First-principles data

We ran r2SCAN on Si in place of C close to the boundary between the SiO2 film and the 4H-SiC(11-20) substrate (at a depth of 2.0 Å in the 4H-SiC from interface 2, site bound to 4 Si) (remark: one site in one model; a metastable level in HSE06; the same calculation in HSE06 missed its lab check) and found that its Fermi level above the 4H-SiC VBM at which charge states +1 and 0 have equal formation energy is 0.22 eV.